Simulation summary

Q: What does MS2 give for HfZr2TiN4 in Cccm (remark: doubtful: it includes the strain energy of another functional's geometry)?
A: The energy relative to the I4/mmm order is -8.866 meV/atom.